Computed values

* ZrTa in Cmmm: PBEsol electronic density of states near the Fermi level (within about 0.2 eV) 1.629 states/eV per atom, average electron speed at the Fermi level 4.350 10⁵ m/s, VRH shear modulus G 34.87 GPa, modulus of elasticity (Hill average) 96.71 GPa, total energy with respect to the P-3m1 structure -103.4 meV/atom, ν (Hill average) 0.387
* aluminum: r2SCAN+rVV10 electronic density of states near the Fermi level (within about 0.2 eV) 0.365 states/eV per atom, average electron speed at the Fermi level 14.93 10⁵ m/s, VRH shear modulus G 41.57 GPa, modulus of elasticity (Hill average) 108.7 GPa, elastic stiffness constant C11 142.2 GPa, elastic stiffness constant C12 69.84 GPa [lab value: shear modulus 26.5 GPa (isotropic-solid value), Young's modulus 70 GPa (fcc), C11 108 GPa (fcc, single crystal, 298 K), C12 60.7 GPa (fcc, 298 K)]
* ZrTaGe2 in Pmm2, No. 25, -2.4% uniaxial strain along [010]: PBEsol electronic density of states near the Fermi level (within about 0.2 eV) 0.577 states/eV per atom, E_strain 6.678 meV/atom, uniaxial stress σ (positive in tension) -4.731 GPa
* CsAlSTe in Pmm2, No. 25: PBE electronic density of states near the Fermi level (within about 0.2 eV) 0.084 states/eV per atom
* β-iron telluride: rVV10 electronic density of states near the Fermi level (within about 0.2 eV) 0.642 states/eV per atom, average electron speed at the Fermi level 2.756 10⁵ m/s, DOS spin polarization near E_F 28.93 %, max. atomic spin moment m_s 1.990 μB, ν (Hill average) 0.278 [lab value: ordered moment 2 μB (for Fe, approximate, slightly off-stoichiometric)]
* HfTaTiO6 in Imm2, No. 44: r2SCAN electronic density of states near the Fermi level (within about 0.2 eV) 0.508 states/eV per atom, DOS spin polarization near E_F 99.66 %, max. atomic spin moment m_s 0.866 μB
* RuCu in Pm-3m: PBE electronic density of states near the Fermi level (within about 0.2 eV) 1.198 states/eV per atom, average electron speed at the Fermi level 3.900 10⁵ m/s
* NbVP2 in Imm2, -3% biaxial strain in the (001) plane: LDA electronic density of states near the Fermi level (within about 0.2 eV) 0.301 states/eV per atom, average electron speed at the Fermi level 2.667 10⁵ m/s